DFT results

CsNpCuS3 in Cmcm, +3% uniaxial strain along [010] by DFT-LDA => DOS within ~0.4 eV of EF 1.055 states/eV per atom, spin polarization around the Fermi energy 99.94 %, maximum local spin moment 2.851 μB, strain energy per atom 2.959 meV atom⁻¹, σ (uniaxial, tension positive) 1.339 GPa
monoclinic AgAu3Ge in #15, on the lattice of AgAu3Sn by DFT-LDA => DOS within ~0.2 eV of EF 0.303 states/eV per atom